We ran r2SCAN on TaPd$_4$Pt [#12] and found that its real relative permittivity (n² − k²) at 633 nm is 3.3 and its imaginary part of the dielectric function at 633 nm is 27.
We ran r2SCAN on La$_2$Ag$_3$Ga$_4$Al [#115] and found that its principal component of the electric field gradient at the lanthanum site is 6.28 ×10²¹ V/m², its (V$_{xx}$ − V$_{yy}$)/V$_{zz}$ at the La site is 0.36, its magnitude of the La quadrupole coupling constant is 31.3 MHz, its position of the highest-frequency peak in the lanthanum NQR spectrum is 6.61 MHz, its principal component of the electric field gradient at the aluminum site is -1.48 ×10²¹ V/m² and its (V$_{xx}$ − V$_{yy}$)/V$_{zz}$ at the Al site is 0.00.
We ran r2SCAN on PrCr$_4$Al$_8$ [#139] and found that its average Bader charge of Pr is 1.34 e, its average Bader charge of Cr is -0.40 e and its average Bader charge of Al is 0.03 e.
When Cs$_5$Tl$_2$Br$_{12}$ [#2] is calculated with r2SCAN+rVV10, the nearest-neighbour Tl–Br distance is 2.58 angstrom, the Br–Br nearest-neighbor distance is 2.87 angstrom and the nearest-neighbour Cs–Br distance is 3.51 angstrom.
We ran r2SCAN+rVV10 on C$_{13}$H$_9$ClOS [#4] and found that its C$_{11}$ is 22.8 GPa, its C$_{12}$ is 7.6 GPa, its C$_{13}$ is 6.2 GPa, its C$_{22}$ is 17.0 GPa, its C$_{23}$ is 11.9 GPa and its C$_{33}$ is 14.7 GPa.
We ran r2SCAN on Li$_2$O$_2$ [#189] and found that its hole effective mass in the ab plane is 3.4 m_0 and its m*$_h$,∥c is 1.4 m_0.
When ordered K$_{0.5}$Li$_{0.5}$ZnBr$_3$ [#15] is calculated with r2SCAN+rVV10, the mean atomic volume is 30.6 Å³ per atom.
We ran r2SCAN+U on TlNiTcF6 [Imma] and found that its magnitude of the spin contribution to the nickel magnetic moment in the presence of SOC is 1.73 Bohr magnetons and its magnitude of the spin contribution to the technetium magnetic moment in the presence of SOC is 1.23 Bohr magnetons.
When Ba3Ga2ZrO8 [P-3m1] is calculated with r2SCAN, the magnitude of the Zr quadrupole coupling constant is 11.4 MHz and the position of the highest-frequency peak in the zirconium NQR spectrum is 3.41 MHz.
When Sr2Bi2O5 [Pnma] is calculated with GW (G0W0@r2SCAN), the calculated energy band gap is 3.98 eV.
When CsCuPaTe3 [Cmcm] is calculated with r2SCAN+rVV10, the energy above the convex hull is 0.0 meV/atom, the cohesive energy is 4.22 eV per atom, the D$_{calc}$ is 6.38 g/cm^3 and the formation energy with SOC is -0.998 eV per atom.
We ran r2SCAN on Ca$_3$Ge$_4$ [#176] and found that its n(Ge 4s) per atom summed over filled states is 1.5, its centroid of the occupied Ge 4s PDOS (E$_{VBM}$ = 0) is -8.20 eV, its n(Ge 4p) per atom summed over filled states is 3.4 and its centroid of the occupied Ge 4p PDOS (E$_{VBM}$ = 0) is -2.28 eV.
When LaPS [#62] is calculated with r2SCAN, the La-5d N(E$_F$) per eV per La atom is 0.001, the La-4f N(E$_F$) per eV per La atom is 0.001, the P-3p N(E$_F$) per eV per P atom is 0.009 and the S-3p N(E$_F$) per eV per S atom is 0.001.
When Ba$_2$Au$_4$Ga$_3$Si [#115] is calculated with r2SCAN, the ρλ product along the least favorable axis is 56.2 ×10⁻¹⁶ Ω m².
We ran r2SCAN+rVV10 on GeSb$_4$S$_7$ [#11] and found that its principal component of the electric field gradient at the germanium site is -8.23 ×10²¹ V/m², its (V$_{xx}$ − V$_{yy}$)/V$_{zz}$ at the Ge site is 0.05, its magnitude of the Ge quadrupole coupling constant is 39.0 MHz and its position of the highest-frequency peak in the germanium NQR spectrum is 6.50 MHz.
When ErPdSn [#62] is calculated with r2SCAN, the absorptive part of the interband relative permittivity at 0.5 eV is 32, the absorptive part of the interband relative permittivity at 0.75 eV is 17, the absorptive part of the interband relative permittivity at 1 eV is 18, the absorptive part of the interband relative permittivity at 1.25 eV is 19, the absorptive part of the interband relative permittivity at 1.5 eV is 17 and the absorptive part of the interband relative permittivity at 2 eV is 14.
When NaVO(AsO$_4$) [#14] is calculated with r2SCAN+U shifted to the HSE06 gap, the long-wavelength limit of the optical refractive index n$_∞$ is 1.89, the ε$_∞$ is 3.59, the refractive index at a wavelength of 589 nm is 1.94, the double refraction at long wavelengths is 0.219, the birefringence Δn at 589 nm is 0.243 and the Abbe number (ν$_d$) is 29.
When Sc6SbSe5 [C2/m] is calculated with r2SCAN, the density of states at the Fermi level with spin-orbit coupling is 0.55 per eV per atom.
When Mg$_3$Co$_2$Ga [#227] is calculated with r2SCAN, the magnitude of the Co quadrupole coupling constant is 26.1 MHz, the position of the highest-frequency peak in the cobalt NQR spectrum is 5.60 MHz, the principal component of the electric field gradient at the gallium site is -7.68 ×10²¹ V/m², the (V$_{xx}$ − V$_{yy}$)/V$_{zz}$ at the Ga site is 0.00, the magnitude of the Ga quadrupole coupling constant is 31.7 MHz and the position of the highest-frequency peak in the gallium NQR spectrum is 15.9 MHz.
When Ca$_2$PdPtGe$_4$ [#38] is calculated with r2SCAN, the volume-normalised absorption cross-section of a small spherical particle in water over 400–700 nm is 16 μm²/μm³ and the volume-normalised absorption cross-section of a small spherical particle in water over 700–1350 nm is 8.5 μm²/μm³.
We ran r2SCAN on ZrRhIn$_2$ [#139] and found that its perceptual lightness L* is 80, its CIE 1976 a* coordinate is 0.00, its CIELAB b* (+ yellow, − blue) is 1 and its chroma C* is 1.
When K2WF6 [C2/m] is calculated with HSE06, the calculated energy band gap is 2.15 eV.
We ran r2SCAN on TlCu(SeO$_4$)(OH) [#11] and found that its hole effective mass along b is 22 m_0 and its hole mass along an axis tilted 11° from [10$\bar{1}$] is 26 m_0.
When WPt5Zn4 [P4/mmm] is calculated with r2SCAN, the W-5d N(E$_F$) per eV per W atom is 0.78, the Pt-5d N(E$_F$) per eV per Pt atom is 0.19 and the Zn-3d N(E$_F$) per eV per Zn atom is 0.008.
When CuRuF$_5$ [#44] is calculated with r2SCAN, the Cu-3d N(E$_F$) per eV per Cu atom is 0.98, the Ru-4d N(E$_F$) per eV per Ru atom is 1.13 and the F-2p N(E$_F$) per eV per F atom is 0.090.
When MoFeAs$_2$ [#26] is calculated with r2SCAN+SOC, the magnetic anisotropy energy density is 0.71 MJ/m³, the magnetocrystalline energy is 0.27 meV per magnetic atom, the anisotropy field is 4.0 T, the hardness parameter κ is 2.12, the theoretical maximum energy product is 39 kJ/m³ and the spin magnetization is 0.45 T.
We ran r2SCAN on Cs$_3$PrAc$_2$O$_6$ [#12] and found that its valence-band separation E$_{v1}$ − E$_{v2}$ is 0.01 eV.
When Ta$_4$VB$_6$ [#65] is calculated with r2SCAN, the C$_{44}$ is 237 GPa, the C$_{55}$ is 257 GPa and the C$_{66}$ is 219 GPa.
When (NH4)2SrFe(CN)6 [P21/c] is calculated with r2SCAN+rVV10, the modulus of rigidity (G) is 10.8 GPa, the Young's modulus is 29.3 GPa, the Poisson's ratio σ is 0.36, the D$_{calc}$ is 1.89 g/cm^3, the modulus of hydrostatic compression is 34.9 GPa and the Ranganathan–Ostoja-Starzewski anisotropy index is 0.84.
We ran r2SCAN on TaFeGe [#62] and found that its average on-site plus induced spin moment μ$_s$ per Fe is 2.37 Bohr magnetons.
When Y3Te2S [I4/mmm] is calculated with r2SCAN+rVV10, the mean atomic volume is 26.5 Å³ per atom.
When Li$_2$CrUS$_4$ [#10] is calculated with r2SCAN, the mean atomic volume is 18.8 Å³ per atom.